DFT results

[r2SCAN] scheelite-type KReO4: density = 4.73 g/cm3, energy above the convex hull of competing phases = -211 meV/atom, cohesive energy = 5.35 eV per atom [experiment: density = 4.68 g/cm³ (tetragonal)]
[r2SCAN] BaSnN2 (#194): density = 7.53 g/cm3, energy above the convex hull of competing phases = 265 meV/atom, cohesive energy = 3.97 eV per atom
[r2SCAN] CaPtAl2 (Cmcm): ΔEf = -0.93 eV per atom
[r2SCAN] Y2PI2 (#164): intrinsic resistivity at 300 K = 36.8 micro-ohm cm
[r2SCAN] Tl2MgZrS4 (#15): energy above the convex hull of competing phases = 21 meV/atom
[PBEsol, for the best-conducting or the mean polarisation] YThSe2 (R-3m), wavelength: 633, thickness: 10: energy of the lowest-lying plasmon mode for the most conducting or the mean polarization = 15.02 eV
[r2SCAN] Pb2VO2F5 (#2): magnetic moment per atom = 0.00 μ_B/atom
[HSE06+D3] Bi(NH3)2I3 (#12): volume per atom = 20.1 A^3/atom
[r2SCAN] Li2PdAg3 (#164): ΔEf = -0.18 eV per atom
[HSE06] Ca4SbCl5 (C2/m): calculated minimum direct energy gap = 1.89 eV
[r2SCAN+rVV10] Pb2InS2I (#156): density = 6.58 g/cm3, energy above the convex hull of competing phases = 66 meV/atom, cohesive energy = 3.32 eV per atom
[r2SCAN] LiLuPd2 (#123): density = 9.80 g/cm3, cohesive energy = 4.26 eV per atom, DOS(EF) = 0.225 per eV per atom
[r2SCAN+rVV10] KNa4Sb4 (#71): magnetic moment per atom = 0.00 μ_B/atom
[PBE] Ru2VGa (#63): density = 9.83 g/cm3, energy above the convex hull of competing phases = 23 meV/atom, cohesive energy = 5.81 eV per atom, DOS(EF) = 0.29 per eV per atom
[r2SCAN+rVV10] YAlS3 (#40): volume per atom = 25.3 A^3/atom
[HSE06] La2ThO5 (#166): calculated bandgap = 5.55 eV
[r2SCAN] K2BaO2 (#164): magnetic moment per atom = 0.00 μ_B/atom
[r2SCAN] NaLi2Br3 (#164): volume per atom = 22.5 A^3/atom
[r2SCAN+rVV10 with independent particles and HSE06's gap, at long wavelengths] CaCdPCl (#164): zero-frequency birefringence at the independent-particle level = 0.083, zero-frequency IPA refractive index n(0) = 2.47
[r2SCAN] K2HgIn6 (#164): ΔEf = -0.19 eV per atom
[r2SCAN, harmonic] GdMnOsH6 (#216), element: H: one-dimensional root-mean-square displacement of hydrogen at 298 K from r2SCAN = 0.220 Å
[r2SCAN] CsBiMo2O8 (#164): clamped-ion dielectric permittivity ε(∞) = 3.24, lowest optical phonon frequency ω_opt(Γ) = -12 cm-1, top of the phonon spectrum at Γ with the LO–TO correction applied = 967 cm-1
[the Bethe-Salpeter equation (on r2SCAN's bands)] Li6NHBr2 (#225): lowest singlet exciton binding energy from the Bethe–Salpeter equation = 0.704 eV
[HSE06] Sr3SnSeS3 (#8): calculated bandgap = 1.27 eV
[r2SCAN+rVV10] Mg2Zn2Nb2O9 (#165): ΔEf = -2.66 eV per atom
[r2SCAN+rVV10] Cd9Te8Cl2 (#5): me* = 0.16 m₀
[r2SCAN+rVV10] Na4BaAsP (#160): magnetic moment per atom = 0.00 μ_B/atom
[r2SCAN] NaN5 (#38): ΔEf = 0.12 eV per atom
[r2SCAN, with a core hole] La2O2(CO3) (#63), element: O: mean O 1s BE (with core hole) = 528.85 eV, range of O 1s core-level binding energies across sites = 2.62 eV
[r2SCAN] ZrGaAlSi (#139): density = 5.42 g/cm3, DOS(EF) = 0.489 per eV per atom
[HSE06] Na5As2H (#38): calculated bandgap = 1.06 eV
[a learned potential, on a structure that the potential relaxed and DFT didn't] PdCTe (P-3m1): equilibrium volume V0 from ML force field relaxation only (no DFT relaxation) = 18.24 A^3/atom, formation energy from a machine-learning potential on its own relaxed structure without DFT relaxation = -0.188 eV per atom, energy relative to competing phases from a machine-learning potential, on a geometry optimized with the potential but not with DFT = 74 meV/atom